Computed values

At the r²SCAN level, monoclinic Cs8S2TeSe [C2/m, #12] shows a mean distance from Se to its 8 nearest neighbours of 3.652 Å and a mean distance from Te to its 8 nearest neighbours of 3.793 Å.